{"compound": "hexagonal Al₃RuTi₂", "space_group": "P6₃/mmc", "system": "(101̄0)-oriented surface, film 8.8 angstroms in thickness", "method": "r2SCAN", "work function [eV]": 3.97}
{"compound": "LuO2", "space_group": "C2/m", "system": "Sc substituting for Lu, 1 in 8", "method": "PET-OMat-S (machine-learned potential)", "substitution energy [eV]": 0.61}
{"compound": "tetragonal Al₅Co₄Ir", "space_group": "P4/mmm", "method": "PBEsol", "density of states within about 0.2 eV of the Fermi level [states/eV per atom]": 0.439, "shear modulus (Hill average) [GPa]": 121.0, "Young's modulus (Hill average) [GPa]": 303.1, "elastic constant C11 [GPa]": 318.7, "elastic constant C12 [GPa]": 158.8, "elastic constant C13 [GPa]": 134.5}
{"compound": "orthorhombic LaRh₂Zn₅", "space_group": "Immm", "system": "Zn-site In (9-fold site), 1 in every 20 substituted", "method": "HSE06", "density of states within about 0.4 eV of the Fermi level [states/eV per atom]": 0.385}
{"compound": "tetragonal Ba₄O₁₂Sc₂SnTa", "space_group": "I4/mmm", "method": "r2SCAN", "density of states within about 0.4 eV of the Fermi level [states/eV per atom]": 0.522, "energy of mixing from Ba2ScSnO6 and Ba2ScTaO6 in the P4/mmm structure [meV/atom]": -18.09}
{"compound": "tetragonal Fe₂S₂Tl", "space_group": "I4/mmm", "system": "Fe-site Mn, 1 in every 10 substituted", "method": "PBEsol", "density of states within about 0.4 eV of the Fermi level [states/eV per atom]": 0.420}
{"compound": "trigonal Cu₂LiP₂Y", "space_group": "P3̄m1", "system": "(101̄0)-oriented surface, film 6.8 angstroms in thickness", "method": "HISS", "remark": "doubtful: it includes the strain energy of another functional's geometry", "surface energy [J/m²]": 1.55}
{"compound": "stannite copper cadmium germanium sulfide", "system": "(100)-oriented surface, film 5.5 angstroms in thickness", "method": "SG4", "remark": "doubtful: it includes the strain energy of another functional's geometry", "surface energy [J/m²]": 0.72}
{"compound": "BaCaAs2", "space_group": "P-6m2", "system": "(11-20) surface, 14.2 Å film", "method": "r2SCAN", "remark": "doubtful: the k-mesh, or the interpolation on it, may be too coarse", "shortest distance between two atoms [Å]": 2.534}
{"compound": "ZnCd3Ge2Pb2As8", "space_group": "C2", "method": "r2SCAN", "mean distance from Zn to its 4 nearest neighbours [Å]": 2.473, "mean distance from Cd to its 4 nearest neighbours [Å]": 2.624}
{"compound": "trigonal AgS₂Y", "space_group": "P3m1", "system": "(112̄0)-oriented surface, film 6.0 angstroms in thickness", "method": "PBEsol", "surface energy [J/m²]": 0.70}
{"compound": "monoclinic Ba₄Bi₅Pb₂", "space_group": "P2/m", "method": "PET-OMat-S (machine-learned potential)", "elastic Debye temperature [K]": 120.2}
{"compound": "Cu2CdSiS4", "space_group": "Pmn21", "system": "Te substituting for S (site 2 of 3), 1 in 16", "method": "DD-RSH-CAM", "computed widest gap near the Fermi level [eV]": 2.528, "computed gap between filled and empty levels [eV]": 2.528, "experiment": "undoped Cu2CdSiS4 (orthorhombic, Pmn21): band gap 2.45 eV"}
{"compound": "triclinic Al₁₆Ga₂Ir₃Rh₁₅", "space_group": "P1", "system": "middle pair", "method": "r2SCAN", "density of states within about 0.4 eV of the Fermi level [states/eV per atom]": 0.331, "interaction energy of the pair (negative for attraction) [eV]": -0.038}
{"compound": "orthorhombic Au₂Co₃InNi₁₀", "space_group": "Pmmm", "method": "PET-OMat-S (machine-learned potential)", "transverse speed of sound in a polycrystal [km/s]": 2.548, "elastic Debye temperature [K]": 367.7}
{"compound": "tetragonal NbTi", "space_group": "P4/mmm", "method": "HSE06", "density of states within about 0.2 eV of the Fermi level [states/eV per atom]": 1.078, "mean Fermi velocity [10⁵ m/s]": 5.099}
{"compound": "beta-Cu₃Ti", "system": "(100)-oriented surface, film 4.3 angstroms in thickness", "method": "r2SCAN", "mean distance to the nearest neighbour [Å]": 2.491, "distance between the film's outermost nuclei [Å]": 2.734, "shortest distance between two atoms [Å]": 2.462}
{"compound": "tetragonal Al₅Co₄Nb", "space_group": "P4/mmm", "system": "(110)-oriented surface, film 8.0 angstroms in thickness", "method": "PBEsol", "surface energy [J/m²]": 2.34}
{"compound": "monoclinic Al₃As₇Ga₂In₂", "space_group": "Cm", "system": "As-site P (site 3 of 4), 1 in every 14 substituted", "method": "r2SCAN", "substitution energy [eV]": -0.12}
{"compound": "orthorhombic CSiV₃", "space_group": "Pnma", "system": "(001)-oriented surface, film 16.7 angstroms in thickness", "method": "PBEsol", "surface energy [J/m²]": 2.99}
{"compound": "tetragonal BaF₅IPb₂", "space_group": "P4/nmm", "system": "(100)-oriented surface, film 9.0 angstroms in thickness", "method": "PET-OMat-S+D3(BJ) (machine-learned potential)", "surface energy [J/m²]": 0.59}
{"compound": "orthorhombic Ga₃Hf₂Tl₆Zr", "space_group": "Fmmm", "method": "PBEsol", "computed band gap [eV]": 0.00}
{"compound": "tetragonal La₂Pt₃ScSi₄", "space_group": "P4̄m2", "system": "neutral Sc-on-Pt antisite (4-fold site), supercell of 30 atoms", "method": "optB88-vdW", "density of states within about 0.4 eV of the Fermi level [states/eV per atom]": 0.429}
{"compound": "tetragonal Br₅K₂Ni", "space_group": "I4mm", "system": "neutral Ni monovacancy, supercell of 32 atoms", "method": "PBEsol", "mean outward shift of the defect site's first shell of neighbours [Å]": -0.223, "largest shift of a host atom [Å]": 2.240}
{"compound": "MgHg2Te3", "space_group": "Imm2", "system": "(010) surface, 13.8 Å film", "method": "HSE06", "computed band gap [eV]": 1.55}
{"compound": "orthorhombic C₆NbTa₂Ti₅", "space_group": "Amm2", "method": "PET-OMAD-S (machine-learned potential)", "bulk modulus [GPa]": 223}
{"compound": "tetragonal Ag₃Al₄CuLa₂", "space_group": "P4̄m2", "system": "neutral La-on-Al antisite (site 1 of 3), 40-atom supercell, referenced to the pure elements", "method": "PET-MAD-S 1.6 (machine-learned potential)", "defect formation energy [eV]": 1.54}
{"compound": "hexagonal CuNi₃Y₂", "space_group": "P6₃/mmc", "system": "neutral Ni monovacancy, supercell of 36 atoms", "method": "r2SCAN", "density of states within about 0.4 eV of the Fermi level [states/eV per atom]": 0.599}
{"compound": "rhombohedral perovskite AlBiO₃", "system": "Al-site Zr, 1 in every 8 substituted", "method": "PBEsol", "substitution energy [eV]": 0.61}
{"compound": "SrPdP", "space_group": "P-6m2", "method": "PBEsol", "elastic constant C13 [GPa]": 43.90, "elastic constant C33 [GPa]": 102.8, "elastic constant C44 [GPa]": 33.03, "Poisson's ratio (Hill average)": 0.313, "longitudinal speed of sound in a polycrystal [km/s]": 4.730, "transverse speed of sound in a polycrystal [km/s]": 2.466}
{"compound": "TiNb3C3", "space_group": "R3m", "system": "neutral N interstitial, 28-atom cell", "method": "r²SCAN-L", "density of states within about 0.4 eV of the Fermi level [states/eV per atom]": 0.351}
{"compound": "cubic CoMg", "space_group": "Fd3̄m", "system": "neutral N interstitial, supercell of 24 atoms", "method": "EV93", "remark": "doubtful", "net spin moment of the cell [μB]": 16.99}